First-principles data

r2SCAN + a Boltzmann size-effect model predicts that Cu₂Si₂Sr (space group I4/mmm) (J ⟂ [010] within the (101) surface plane, single crystal, Fuchs-Sondheimer-type diffuse surfaces with p = 0) (remark: not checked against measurements; its bulk resistivity comes from a calculation that missed its lab check) has a 295 K resistivity of a square nanowire, 5 nm × 5 nm cross-section of 27.3 μΩ·cm, a 295 K resistivity of a square nanowire, 10 nm × 10 nm cross-section of 17.7 μΩ·cm and a 295 K resistivity of a square nanowire, 20 nm × 20 nm cross-section of 12.8 μΩ·cm.

r2SCAN + a Boltzmann size-effect model predicts that alpha-AsRh₂ (J ⟂ [10-1] within the (111) surface plane, single crystal, Fuchs-Sondheimer-type diffuse surfaces with p = 0) (remark: not checked against measurements; its bulk resistivity comes from a calculation that missed its lab check) has a 295 K resistivity of a square nanowire, 5 nm × 5 nm cross-section of 21.9 μΩ·cm, a 295 K resistivity of a square nanowire, 10 nm × 10 nm cross-section of 13.5 μΩ·cm and a 295 K resistivity of a square nanowire, 20 nm × 20 nm cross-section of 9.01 μΩ·cm.

r2SCAN + a Boltzmann size-effect model predicts that L10 PdZn (space group P4/mmm) ((110) top surface, current along [001], single crystal with fully diffuse surfaces) (remark: not checked against measurements; its bulk resistivity comes from a calculation that missed its lab check) has a 295 K resistivity of a square nanowire, 5 nm × 5 nm cross-section of 17.2 μΩ·cm, a 295 K resistivity of a square nanowire, 10 nm × 10 nm cross-section of 10.1 μΩ·cm and a 295 K resistivity of a square nanowire, 20 nm × 20 nm cross-section of 6.37 μΩ·cm.

PBEsol + a Boltzmann size-effect model gives CdPt₂Zn (space group P4/mmm) (no grain boundaries, completely diffuse surface scattering, orientation average) (remark: not checked against measurements; its bulk resistivity comes from a calculation that missed its lab check) a 295 K resistivity of a square nanowire, 5 nm × 5 nm cross-section of 25.3 μΩ·cm, a 295 K resistivity of a square nanowire, 10 nm × 10 nm cross-section of 14.5 μΩ·cm, a 295 K resistivity of a square nanowire, 20 nm × 20 nm cross-section of 8.91 μΩ·cm and a 295 K resistivity of a square nanowire, 50 nm × 50 nm cross-section of 5.48 μΩ·cm.

r2SCAN + a Boltzmann size-effect model predicts that half-Heusler AuMgSn (monocrystalline with (111) top facet, current flow along [10-1], zero surface specularity) (remark: not checked against measurements; its bulk resistivity comes from a calculation that missed its lab check) has a 295 K resistivity of a square nanowire, 5 nm × 5 nm cross-section of 33.1 μΩ·cm, a 295 K resistivity of a square nanowire, 10 nm × 10 nm cross-section of 20.0 μΩ·cm and a 295 K resistivity of a square nanowire, 20 nm × 20 nm cross-section of 13.4 μΩ·cm.

r2SCAN + a Boltzmann size-effect model gives Heusler GaNi₂Sc (J ⟂ [10-1] within the (111) surface plane, single crystal, Fuchs-Sondheimer-type diffuse surfaces with p = 0) (remark: not checked against measurements; its bulk resistivity comes from a calculation that missed its lab check) a 295 K resistivity of a square nanowire, 5 nm × 5 nm cross-section of 41.3 μΩ·cm, a 295 K resistivity of a square nanowire, 10 nm × 10 nm cross-section of 31.1 μΩ·cm and a 295 K resistivity of a square nanowire, 20 nm × 20 nm cross-section of 26.2 μΩ·cm.

r2SCAN + a Boltzmann size-effect model gives hexagonal close-packed osmium (monocrystalline with (0001) top facet, current flow along [11-20], zero surface specularity) (remark: not checked against measurements) a 295 K resistivity of a square nanowire, 5 nm × 5 nm cross-section of 17.2 μΩ·cm, a 295 K resistivity of a square nanowire, 10 nm × 10 nm cross-section of 13.0 μΩ·cm and a 295 K resistivity of a square nanowire, 20 nm × 20 nm cross-section of 10.7 μΩ·cm.

r2SCAN + a Boltzmann size-effect model gives CsCl-type AgLi (monocrystalline with (001) top facet, current flow along [100], zero surface specularity) (remark: not checked against measurements; its bulk resistivity comes from a calculation that missed its lab check) a 295 K resistivity of a square nanowire, 5 nm × 5 nm cross-section of 21.7 μΩ·cm, a 295 K resistivity of a square nanowire, 10 nm × 10 nm cross-section of 14.5 μΩ·cm and a 295 K resistivity of a square nanowire, 20 nm × 20 nm cross-section of 11.0 μΩ·cm.

r2SCAN + a Boltzmann size-effect model gives InLi₂Mg (space group Fm-3m) (J ⟂ [10-1] within the (111) surface plane, single crystal, Fuchs-Sondheimer-type diffuse surfaces with p = 0) (remark: not checked against measurements; its bulk resistivity comes from a calculation that missed its lab check) a 295 K resistivity of a square nanowire, 5 nm × 5 nm cross-section of 32.5 μΩ·cm, a 295 K resistivity of a square nanowire, 10 nm × 10 nm cross-section of 20.5 μΩ·cm and a 295 K resistivity of a square nanowire, 20 nm × 20 nm cross-section of 14.4 μΩ·cm.

r2SCAN + a Boltzmann size-effect model gives In₃Pd₂ (space group P-3m1) (monocrystalline with (10-10) top facet, current flow along [-12-10], zero surface specularity) (remark: not checked against measurements; its bulk resistivity comes from a calculation that missed its lab check) a 295 K resistivity of a square nanowire, 5 nm × 5 nm cross-section of 32.7 μΩ·cm, a 295 K resistivity of a square nanowire, 10 nm × 10 nm cross-section of 20.1 μΩ·cm and a 295 K resistivity of a square nanowire, 20 nm × 20 nm cross-section of 13.7 μΩ·cm.

PBEsol + a Boltzmann size-effect model predicts that L12 Ir₃Ti (no grain boundaries, completely diffuse surface scattering, orientation average) (remark: not checked against measurements; its bulk resistivity comes from a calculation that missed its lab check) has a 295 K resistivity of a square nanowire, 5 nm × 5 nm cross-section of 26.8 μΩ·cm, a 295 K resistivity of a square nanowire, 10 nm × 10 nm cross-section of 19.0 μΩ·cm, a 295 K resistivity of a square nanowire, 20 nm × 20 nm cross-section of 15.0 μΩ·cm and a 295 K resistivity of a square nanowire, 50 nm × 50 nm cross-section of 12.7 μΩ·cm.

r2SCAN + a Boltzmann size-effect model gives half-Heusler BiMgNi (monocrystalline with (111) top facet, current flow along [10-1], zero surface specularity) (remark: not checked against measurements; its bulk resistivity comes from a calculation that missed its lab check) a 295 K resistivity of a square nanowire, 5 nm × 5 nm cross-section of 34.1 μΩ·cm, a 295 K resistivity of a square nanowire, 10 nm × 10 nm cross-section of 21.7 μΩ·cm and a 295 K resistivity of a square nanowire, 20 nm × 20 nm cross-section of 15.5 μΩ·cm.